First-principles data

We ran r2SCAN on Y4PdIn3 in P4/mmm and found that its states at the Fermi level per eV per atom of its element (Y 4d) is 0.65, its states at the Fermi level per eV per atom of its element (Pd 4d) is 0.18, its states at the Fermi level per eV per atom of its element (In 5s) is 0.033 and its states at the Fermi level per eV per atom of its element (In 5p) is 0.26. We ran r2SCAN on the Ba-La-Ir compound BaLa8Ir4 in C2/m (remark: metallic, and in good metals electrons carry most of the heat) and found that its bulk over shear modulus is 3.08, its longitudinal sound speed is 2.54 km/s, its transverse sound speed is 1.21 km/s, its mean sound speed is 1.36 km/s, its Debye temperature is 122 K and its minimum lattice thermal conductivity is 0.25 W/(m K).